Simulation summary

Task: estimate the r2SCAN+rVV10 result for monoclinic C32H32N2O3 (C2).
Answer: EFG tensor eigenvalue Vzz for N -6.73 ×10²¹ V/m², EFG asymmetry parameter η at the N site 0.14, N quadrupolar coupling constant CQ (absolute value) 3.33 MHz and highest ν_NQR(N) 2.61 MHz

Task: estimate the r2SCAN result for Ba3Pd2Ag4 (C2/m).
Answer: imaginary part of the dielectric constant due to interband transitions at 0.5 eV 5.2, imaginary part of the dielectric constant due to interband transitions at 0.75 eV 6.9, imaginary part of the dielectric constant due to interband transitions at 1 eV 13, imaginary part of the dielectric constant due to interband transitions at 1.25 eV 18, imaginary part of the dielectric constant due to interband transitions at 1.5 eV 16 and imaginary part of the dielectric constant due to interband transitions at 2 eV 12